compound, theory, remark, lowest hopping diffusion barrier [eV]
a single Ru adatom on Ir(111) with a quarter monolayer of O, r²SCAN+rVV10, "not checked against measurements; the search for paths was incomplete; a lower site may have been missed; the adatom is metastable, as it's lower once it enters or rearranges the surface; it may sink or react before it hops; the added element's arrangement is assumed", 1.055